Fe-Rh-Al compound FeRhAl$_{2}$ (P4/mmm, #123), same cell size and shape as FeCoAl$_{2}$ by PBEsol+SOC → density of states within about 0.2 eV of the Fermi level 0.643 states/eV per atom, largest spin moment on one atom 0.310 μB, largest orbital moment on one atom, in size 0.019 μB
Ir-Sn compound Ir$_{5}$Sn$_{2}$ (P4/mmm, #123) by r2SCAN (remark: without LO-TO splitting) → top optical phonon 210 cm-1
cesium chromium telluride CsCrTe$_{2}$ (R3m, #160) by AK13 → net moment 0.75 μB/atom
yttrium aluminum telluride Y$_{3}$AlTe$_{6}$ (R$\bar{3}$, #148) by HSE06 → volume 32.4 Å³/atom